Within r2SCAN ΔSCF on r2SCAN+rVV10 geometries, a surface O atom (bonded to H and Si, and to Ta of the adsorbate; donating an H bond to O; 0.1 Å below the adsorbate-free surface's top heavy atom) beside the adsorbed product of the step O-TaCl4* + NH3 → O-TaCl3(NH2)* + HCl (earlier: TaCl5 binds at O-H and loses Cl as HCl) on α-cristobalite SiO2(101) with 4.9 single silanols per nm² (coverage 0.61 per nm²) (remark: its lab check passed, but had no case like this; the product may have lower forms) is found to have an O 1s core ionization energy (relative to the vacuum level of the surface with no adsorbate, calibrated using one experimental peak) of 539.21 eV, an O 1s binding energy shift relative to the substrate peak of 1.24 eV, an initial-state part of BE(O 1s) − BE(substrate O 1s) of 1.22 eV and an O 1s core-level shift from the substrate line (final-state part only) of 0.02 eV. A surface O atom (bonded to 3 Zr, and to Ti of the adsorbate; 1.0 Å below the adsorbate-free surface's top heavy atom) beside the adsorbed product of the step O-H* + Ti(NMe2)4 → O-Ti(NMe2)3* + HNMe2 on monoclinic ZrO2(-111) hydroxylated to 4.5 bridged OH groups/nm² (coverage 0.75 per nm²) was studied in r2SCAN ΔSCF on r2SCAN+rVV10 geometries (remark: its lab check passed, but had no case like this; the product may have lower forms), where its O 1s core ionization energy (relative to the vacuum level of the surface with no adsorbate, calibrated using one experimental peak) equals 534.50 eV, its O 1s binding energy shift relative to the substrate peak equals -0.16 eV, its initial-state part of BE(O 1s) − BE(substrate O 1s) equals -0.06 eV and its O 1s core-level shift from the substrate line (final-state part only) equals -0.10 eV. Within HSE06 ΔSCF on r2SCAN+rVV10 geometries, a surface O atom (bonded to Al, and to Ta of the adsorbate; accepting an H bond from O; 0.3 Å below the adsorbate-free surface's top heavy atom) beside reacted Ta(NtBu)(NEt2)3 (turned into C16H41N4Ta (with H2 from the slab, on O)) on amorphous Al2O3 with 7.2 OH per nm² (coverage 0.45 per nm²) (remark: its lab check passed, but had no case like this; one small patch, and a learned potential made the glass; the surface is metastable, as it has a lower form; other products may be lower) is found to have an O 1s core ionization energy (relative to the vacuum level of the surface with no adsorbate, calibrated using one experimental peak) of 534.84 eV and an O 1s binding energy shift relative to the substrate peak of -1.15 eV. An O atom (bonded to H and C, and to Hf of the surface; accepting an H bond from N, donating an H bond to O) of intact adsorbed EtOH on aminated monoclinic HfO2(001) (bridging NH2: 3.8 nm⁻², bridging OH: 3.8 nm⁻²) (coverage 0.95 per nm²) was studied in HSE06 ΔSCF on r2SCAN+rVV10 geometries (remark: its lab check passed, but had no case like this; the surface is metastable, as it has a lower form), where its O 1s core ionization energy (relative to the vacuum level of the surface with no adsorbate, calibrated using one experimental peak) equals 537.95 eV and its O 1s binding energy shift relative to the substrate peak equals 3.26 eV. A surface O atom (bonded to 2 Ti, and to Si of the adsorbate; level with the adsorbate-free surface's top heavy atom; one of 2 alike) beside the adsorbed product of the step SiH3* → SiH2* + H* (earlier: SiH3(NiPr2) dissociates at its bond to NiPr2) on pristine anatase TiO2(101) (coverage 0.86 per nm²) was studied in HSE06 ΔSCF on r2SCAN+rVV10 geometries (remark: its lab check passed, but had no case like this; the product may have lower forms), where its O 1s core ionization energy (relative to the vacuum level of the surface with no adsorbate, calibrated using one experimental peak) equals 536.54 eV and its O 1s binding energy shift relative to the substrate peak equals 0.89 eV. Within PBEsol ΔSCF on r2SCAN+rVV10 geometries, a surface O atom (bonded to 3 Zn, and to B of the adsorbate; 1.5 Å below the adsorbate-free surface's top heavy atom) beside the adsorbed product of the step O-H* + BCl3 → O-BCl2* + HCl on hydroxylated wurtzite ZnO(10-10), with 3.0 terminal OH, 3.0 bridging OH and 3.0 H2O per nm² (coverage 0.75 per nm²) (remark: its lab check passed, but had no case like this; the product may have lower forms) is found to have an O 1s core ionization energy (relative to the vacuum level of the surface with no adsorbate, calibrated using one experimental peak) of 536.27 eV and an O 1s binding energy shift relative to the substrate peak of 1.22 eV. Within PBEsol ΔSCF on r2SCAN+rVV10 geometries, a surface O atom (bonded to H and 2 Ga; 0.1 Å below the adsorbate-free surface's top heavy atom) beside reacted AsH3 (split into AsH2 (on Ga) and H (on O)) on clean β-Ga2O3(010) surface (coverage 0.73 per nm²) (remark: its lab check passed, but had no case like this; the surface is metastable, as it has a lower form; other products may be lower) is found to have an O 1s core ionization energy (relative to the vacuum level of the surface with no adsorbate, calibrated using one experimental peak) of 538.42 eV and an O 1s binding energy shift relative to the substrate peak of 2.00 eV. Within PBEsol ΔSCF on r2SCAN+rVV10 geometries, an O atom (bonded to H and O, and to Cu of the surface) of intact adsorbed HO2 on Cu(111) (clean surface) (coverage 1.14 per nm²) (remark: at best metastable, as a reacted form is lower) is found to have a binding energy of the O 1s photoemission line (zero at the Fermi level, calibrated using one measured line) of 531.96 eV.